formula  system  functional  remark  result
a-Si<sub>3</sub>N<sub>4</sub> with 4.3 NH<sub>2</sub>/nm² and 4.3 NH/nm²  reaction [C5H7O2]* + Mo(NtBu)2(NMe2)2 → NMe2* + [C5H7O2]Mo(NtBu)2(NMe2) (Mo(NtBu)2(NMe2)2 = bis(tert-butylimido)bis(dimethylamido)molybdenum) at a full inhibitor layer of acetylacetone (enol) (bound by Hacac + NH2* → C5H7O2* + NH3; 3.4 per nm²), A = 1.16 nm², P = 10 Pa  transition-state theory on optB88-vdW//r²SCAN+rVV10  not checked against measurements; crowded by its periodic images; from a constrained structure, not a true saddle; its edge-sharing tetrahedra may be unusually reactive; one patch of a glass that a learned potential made; the final products' energy is unknown; the slab has a lower form; with estimated vibrations  log10 of the net rate per site in s⁻¹, ignoring competing reactions (150 °C) -59.4; log10 of the net rate per site in s⁻¹, ignoring competing reactions (250 °C) -49.0; log10 of the net rate per site in s⁻¹, ignoring competing reactions (350 °C) -42.0
clean (111) facet of Cu  reaction SiMe2(C2H4CF3)(NMe2) → SiMe2(C2H4CF3)* + NMe2* (SiMe2(C2H4CF3)(NMe2) = (dimethylamino)dimethyl(3,3,3-trifluoropropyl)silane), A = 0.88 nm², P = 10 Pa  transition-state theory on r²SCAN+rVV10  this method missed its lab check on sticking probabilities; crowded by its periodic images; the product can fall back, so it assumes a further step that takes 1 s; with estimated vibrations  log10 of the net rate per site in s⁻¹, ignoring competing reactions (150 °C) -9.6; log10 of the net rate per site in s⁻¹, ignoring competing reactions (250 °C) -8.9; log10 of the net rate per site in s⁻¹, ignoring competing reactions (350 °C) -9.8; log10 of the net rate per site in s⁻¹, ignoring competing reactions (450 °C) -10.5
amorphous SiO<sub>2</sub> with a methylated surface, used as a model of SiOCH, having 2.8 Si-CH<sub>3</sub> and 1.4 OH per square nanometer  reaction O-H* + GeH4 → O-GeH3* + H2, A = 1.45 nm², P = 10 Pa  transition-state theory on HSE06-D3(BJ)//r²SCAN+rVV10  r2SCAN+rVV10 missed its lab check on sticking probabilities; one patch of a glass that a learned potential made; the slab may have a lower form  log10 of the net rate per site in s⁻¹, ignoring competing reactions (150 °C) -18.5; log10 of the net rate per site in s⁻¹, ignoring competing reactions (250 °C) -14.6; log10 of the net rate per site in s⁻¹, ignoring competing reactions (350 °C) -12.0; log10 of the net rate per site in s⁻¹, ignoring competing reactions (450 °C) -10.1
clean, unfunctionalized surface of amorphous HfO<sub>2</sub>  reaction MoO2Cl2 → MoO2Cl* + Cl* at a full inhibitor layer of butanethiol (bound by BuSH → C4H9S* + H*; 0.8 per nm²), A = 1.19 nm², P = 10 Pa  transition-state theory on HSE06-D3(BJ)//r²SCAN+rVV10  not checked against measurements; an unconfirmed saddle; one patch of a glass that a learned potential made; the product can fall back, so it assumes a further step that takes 1 s; with estimated vibrations  log10 of the net rate per site in s⁻¹, ignoring competing reactions (250 °C) 0.6; log10 of the net rate per site in s⁻¹, ignoring competing reactions (400 °C) 0.8; log10 of the net rate per site in s⁻¹, ignoring competing reactions (550 °C) 0.9